{"compound": "wurtzite MgS", "space_group": "P63mc", "system": "started as wurtzite", "method": "DFT (PBEsol)", "formation energy [eV/atom]": -1.42, "lab value": "MgS (rock salt, Fm-3m): formation enthalpy = -346 kJ/mol"}